Computed values

BiInCsH (P3m1)
functional: PET-MAD-S 1.6 (machine-learned potential)
elastic modulus C44: 12.86 GPa
Voigt-Reuss-Hill Poisson ratio ν_VRH: 0.254
polycrystalline longitudinal elastic wave velocity vl: 2.565 km s⁻¹
transverse elastic wave velocity in the polycrystal: 1.474 km s⁻¹
elastic Debye temperature θD: 151.7 K

SnZnTi2 (I4/mmm)
functional: MACE-MPA-0 (machine-learned potential)
elastic modulus C44: 95.23 GPa
Voigt-Reuss-Hill Poisson ratio ν_VRH: 0.279
polycrystalline longitudinal elastic wave velocity vl: 5.341 km s⁻¹
transverse elastic wave velocity in the polycrystal: 2.955 km s⁻¹
elastic Debye temperature θD: 379.7 K